Li6O2(O2) (C2/m), temperature: 300 / r2SCAN / maximum directional lattice thermal conductivity at 300 K from the Boltzmann transport equation with r2SCAN 8.18 W/mK / average lattice thermal conductivity κL at 300 K without isotope scattering (Boltzmann transport equation, r2SCAN) 7.21 W/mK / four-phonon (4ph) share of scattering among the phonons responsible for heat transport at 300 K from the Peierls–Boltzmann equation in r2SCAN 12 % / phonon mean free path at 50% cumulative lattice thermal conductivity at 300 K (BTE, r2SCAN) 11.0 nm
Rb2AtI6Br (P1) / r2SCAN+rVV10 / V/N 44.2 A^3/atom
lithium cobalt oxide LiCoO2 (R-3m) / r2SCAN+U / V/N 9.7 A^3/atom
Ra3SrBi2 intermetallic (Immm) / isotropic Eliashberg theory in PBEsol / superconducting critical temperature Tc from the isotropic Eliashberg equations 0.3 K
BaSn2 intermetallic (P-3m1) / r2SCAN / D_calc 5.77 g/cm^3 / energy relative to competing phases -51 meV/atom / cohesive energy 3.55 eV/atom / N(EF) 0.04 per eV per atom
potassium aluminum telluride KAlTe2 (C2/c) / r2SCAN+rVV10 / D_calc 3.79 g/cm^3 / energy relative to competing phases 10 meV/atom / cohesive energy 3.36 eV/atom
Zr5Bi3P (P63/mcm) / r2SCAN / V/N 22.2 A^3/atom
monoclinic NaSbS2 (C2/c) / a calculation of effective masses (r2SCAN on HSE06's structure, without spin-orbit coupling) / mean hole effective mass mh* 0.45 m0 / electron DOS mass 2.18 m0 / lightest principal electron mass 0.27 m0 / m*e along the heaviest axis 6.51 m0 / CB to CB+1 separation ΔE at the CBM k-point 0.07 eV / hole density-of-states effective mass 0.47 m0